DFT results

- ScAu2Zn2Ga2 in R-3m: r2SCAN imaginary part of the dielectric constant due to interband transitions at 3 eV 14, imaginary part of the dielectric constant due to interband transitions at 5 eV 7.1
- YRh4ZnGa2 in P4/mmm: r2SCAN imaginary part of the dielectric constant due to interband transitions at 0.5 eV 25, imaginary part of the dielectric constant due to interband transitions at 0.75 eV 24, imaginary part of the dielectric constant due to interband transitions at 1 eV 23, imaginary part of the dielectric constant due to interband transitions at 1.25 eV 22, imaginary part of the dielectric constant due to interband transitions at 1.5 eV 24, imaginary part of the dielectric constant due to interband transitions at 2 eV 20
- Pd3As2 in Ibam: r2SCAN imaginary part of the dielectric constant due to interband transitions at 3 eV 13, imaginary part of the dielectric constant due to interband transitions at 5 eV 6.4
- AuSb in Cmcm: r2SCAN+rVV10 imaginary part of the dielectric constant due to interband transitions at 3 eV 12, imaginary part of the dielectric constant due to interband transitions at 5 eV 5.7
- La5Ru2Ir in I4/mcm: r2SCAN imaginary part of the dielectric constant due to interband transitions at 3 eV 17, imaginary part of the dielectric constant due to interband transitions at 5 eV 6.7
- Ni6AlGe in P4/mmm: r2SCAN imaginary part of the dielectric constant due to interband transitions at 0.5 eV 35, imaginary part of the dielectric constant due to interband transitions at 0.75 eV 57, imaginary part of the dielectric constant due to interband transitions at 1 eV 75, imaginary part of the dielectric constant due to interband transitions at 1.25 eV 67, imaginary part of the dielectric constant due to interband transitions at 1.5 eV 49, imaginary part of the dielectric constant due to interband transitions at 2 eV 26
- V4IrGaC2 in P-6m2: r2SCAN imaginary part of the dielectric constant due to interband transitions at 0.5 eV 41, imaginary part of the dielectric constant due to interband transitions at 0.75 eV 73, imaginary part of the dielectric constant due to interband transitions at 1 eV 35, imaginary part of the dielectric constant due to interband transitions at 1.25 eV 38, imaginary part of the dielectric constant due to interband transitions at 1.5 eV 43, imaginary part of the dielectric constant due to interband transitions at 2 eV 35
- V2CrRh in P4/mmm: r2SCAN imaginary part of the dielectric constant due to interband transitions at 0.5 eV 106, imaginary part of the dielectric constant due to interband transitions at 0.75 eV 51, imaginary part of the dielectric constant due to interband transitions at 1 eV 36, imaginary part of the dielectric constant due to interband transitions at 1.25 eV 34, imaginary part of the dielectric constant due to interband transitions at 1.5 eV 35, imaginary part of the dielectric constant due to interband transitions at 2 eV 30
- Y2CoInC in P4/mmm: r2SCAN imaginary part of the dielectric constant due to interband transitions at 0.5 eV 66, imaginary part of the dielectric constant due to interband transitions at 0.75 eV 43, imaginary part of the dielectric constant due to interband transitions at 1 eV 26, imaginary part of the dielectric constant due to interband transitions at 1.25 eV 27, imaginary part of the dielectric constant due to interband transitions at 1.5 eV 17, imaginary part of the dielectric constant due to interband transitions at 2 eV 19
- PdInGa4 in I4/mcm: r2SCAN imaginary part of the dielectric constant due to interband transitions at 3 eV 16, imaginary part of the dielectric constant due to interband transitions at 5 eV 5.1
- Hf2SiP3 in P-4m2: r2SCAN imaginary part of the dielectric constant due to interband transitions at 3 eV 17, imaginary part of the dielectric constant due to interband transitions at 5 eV 15
- SrPt2Au10 in Fmmm: r2SCAN imaginary part of the dielectric constant due to interband transitions at 0.5 eV 55, imaginary part of the dielectric constant due to interband transitions at 0.75 eV 33, imaginary part of the dielectric constant due to interband transitions at 1 eV 33, imaginary part of the dielectric constant due to interband transitions at 1.25 eV 31, imaginary part of the dielectric constant due to interband transitions at 1.5 eV 25, imaginary part of the dielectric constant due to interband transitions at 2 eV 16